Calculations on a neutral carbon interstitial (C_i) in Y4SiPTe2 in P2/m (32-atom cell, from the pure elements) with GGA-PBEsol yield a defect formation enthalpy ΔHf of 1.7 eV.
With GGA-PBEsol, we obtain for the neutral magnesium vacancy (V_Mg) (next to 4 Mg and 12 Zn) in Mg3AgZn8 in P3m1 (36-atom cell, from the pure elements) a defect formation enthalpy ΔHf of 1.2 eV.
Calculations on the neutral titanium vacancy (V_Ti) (site 2 of 2) in Ba3Ti4O9 in R-3m (32-atom cell, from the pure elements) with r2SCAN+rVV10 yield a defect formation enthalpy ΔHf of 2.0 eV.
Calculations on a neutral antimony antisite on the sulfur site (Sb_S) (6-fold site) in Bi2Sb4S2Te7 in P3m1 (45-atom cell, from the pure elements) with vdW-DF-cx (remark: doubtful: it includes the strain energy of another functional's geometry) yield a defect formation enthalpy ΔHf of 1.8 eV.
With r2SCAN+D3(BJ)-ATM, we obtain for a neutral Au vacancy (site 3 of 7) in Pd3Au13 in Amm2 (32-atom cell, Pd-rich) a defect formation enthalpy ΔHf of 0.8 eV.
Calculations on the neutral strontium vacancy (V_Sr) in SrYGa in P4/nmm (24-atom cell, from the pure elements) with r²SCAN yield a defect formation enthalpy ΔHf of 2.3 eV.
Calculations on the neutral tellurium vacancy (V_Te) (site 3 of 3) in W2Mo2S5Te3 in P3m1 (48-atom cell, from the pure elements) with rVV10 yield a defect formation enthalpy ΔHf of 1.7 eV.
Calculations on a neutral helium interstitial (He_i) in Sr4OCl6 in P6_3mc (44-atom cell, from the pure elements) with GGA-PBEsol yield a defect formation enthalpy ΔHf of 0.1 eV.